DFT results

Task: estimate the GGA-PBEsol result for Ti diffusion along the Σ7 (21-30)[0001] symmetric tilt grain boundary in hcp Ru (remark: the same calculation in r2SCAN missed its lab check).
Answer: segregation energy from its most stable site in bulk Ru (negative if bound) -1.03 eV